B20 CoSi in P213, (001) surface, 11.0 Å film | PBEsol | average nearest-neighbor distance ⟨dNN⟩: 2.291 angstrom | slab thickness between the outermost nuclei: 9.475 angstrom | smallest interatomic separation: 2.266 angstrom